r2SCAN run on hexagonal Hf₂ZnN (P6₃/mmc, #194), at 4.5 GPa finished: volume per atom = 15 Å³/atom
PBEsol run on tetragonal Cd₂GeSe₄ (I4̄2m, #121), +1.6% (001) biaxial strain (remark: without LO-TO splitting) finished: top zone-centre optical mode = 278 cm⁻¹
HSE06 run on orthorhombic MgGeAs₂ (Pna2₁, #33) finished: cell length a = 7.028 Å, b = 8.384 Å, c = 6.735 Å, calculated density = 4.131 g/cm3, average nearest-neighbour interatomic distance = 2.470 Å
PBEsol run on chalcopyrite BeSnAs2 (I-42d) (remark: without LO-TO splitting) finished: top zone-centre optical mode = 532 cm⁻¹
r2SCAN+D4 run on SrThCl6 (R-3), +1.5% shear strain between [11-20] and [0001] finished: strain-induced change in total energy = 0.257 meV atom⁻¹, shearing stress (τ) = 0.172 GPa
r2SCAN run on YPd (Cmcm), +1.2% uniaxial strain along [010] finished: volume per atom = 22 Å³/atom
HSE06 run on rhombohedral Ti₂PtNiGe₂ (R3m, #160) finished: heat of formation = -0.9 eV per atom
LDA+SOC run on orthorhombic YRhC₂ (Amm2, #38), uniaxial [010] strain of -2% finished: DOS within ~0.2 eV of E_F = 0.202 states/eV per atom
r2SCAN run on monoclinic InAl₄AsPSb₃ (Cm, #8) finished: highest zone-center phonon frequency of the computed cell = 400.1 cm⁻¹, ΔE_mix vs. Cm InAl₄As₂Sb₃ and Cm InAl₄P₂Sb₃ = 0.395 meV atom⁻¹
HSE06 run on monoclinic Sr₂Mg₂Pt₂Si₃Ge (C2, #5) (remark: without LO-TO splitting) finished: top zone-centre optical mode = 384 cm⁻¹
WC run on Rb4BeP2 (R-3m) (remark: doubtful: it includes the strain energy of another functional's geometry) finished: heat of formation = -0.4 eV per atom
AM05 run on Hg5Zn2Te7 (I-4m2) finished: calculated band gap E_g = 0.0 eV
HSE06 run on cubic ZrIrCoAl (F4̄3m, #216) finished: calculated band gap E_g = 0.0 eV
vdW-DF3-opt1 run on hcp Al (P63/mmc), +0.8% uniaxial strain along [0001] (remark: without LO-TO splitting) finished: top zone-centre optical mode = 296 cm⁻¹
HSE06 run on orthorhombic BaLaAgS₃ (Cmcm, #63), uniaxial [001] strain of -3% finished: lowest q = 0 optical phonon frequency ν_opt (minus sign if imaginary) = 47.01 cm⁻¹
LDA run on cubic Ba₃MgO (Pm3̄m, #221), +2% biaxial strain in (001), no Poisson relaxation finished: DOS within ~0.2 eV of E_F = 1.033 states/eV per atom, strain-induced change in total energy = 5.561 meV atom⁻¹, direction-averaged in-plane stress σ_ip (positive for tension) = 1.340 GPa
HSE06+D3(BJ) run on monoclinic HfTiSe₄ (P2/m, #10), +2% (100) biaxial strain finished: volume per atom = 23 Å³/atom
r2SCAN run on Ca2LaNbO6 (R-3) finished: effective mass of electrons = 1.05 mₑ
RS-DDH+SOC run on trigonal In₃AlP₂As₂ (P3m1, #156), uniaxial [11̄00] strain of -4.5% finished: calculated direct band gap = 0.775 eV
PBEsol run on rhombohedral SrTiBr₆ (R3̄m, #166) finished: one-third of the trace of the high-frequency dielectric tensor = 3.258, zero-frequency electronic refractive index (directional average) = 1.805
PBE0 run on tetragonal MgCdGe₂As₄ (I4̄, #82), [100] axis strained by +2%, remaining dimensions unchanged finished: calculated direct band gap = 1.499 eV, strain-induced change in total energy = 2.893 meV atom⁻¹, uniaxial normal stress (compression negative) = 1.844 GPa
HSE06 run on orthorhombic CuAuIn (Imma, #74) finished: lowest q = 0 optical phonon frequency ν_opt (minus sign if imaginary) = -25.64 cm⁻¹
r2SCAN run on CaRhGe3 (I4mm) finished: DOS within ~0.2 eV of E_F = 0.337 states/eV per atom, direction-averaged Drude plasma frequency = 4.349 eV, free-carrier plasma energy in the ab plane = 4.035 eV, bare c-axis plasma frequency ω_p,c = 4.917 eV, ρ × λ (directional average) = 17.77 10⁻¹⁶ Ω m², basal-plane ρλ = 20.93 10⁻¹⁶ Ω m²
PET-OMat-S (machine-learned potential) run on tetragonal InY₄Ga₃ (P4/mmm, #123) (remark: without LO-TO splitting) finished: top zone-centre optical mode = 201 cm⁻¹